Simulation summary

With r2SCAN, we obtain for an In atom (bonded to 5 O; 2.73 Å from the defect) at an O vacancy (charge +2; the missing O was bonded to 3 In and 1 Zn; nearest metals In at 2.3 Å, Zn at 2.4 Å, In at 2.7 Å, In at 2.8 Å and In at 3.0 Å) in amorphous In-Zn oxide (In:Zn = 2:1) (remark: not checked against measurements; a learned potential made the glass; includes a lasting rearrangement of the glass; without the cell's charged background, about 0.2 eV higher per unit of positive charge; with the core hole its sign may differ) an initial-state contribution to the In 1s binding energy shift from the average over In atoms in the defect-free film of 0.18 eV and an initial-state contribution to the In 1s binding energy shift, referenced to the same atom with no defect present of 0.20 eV.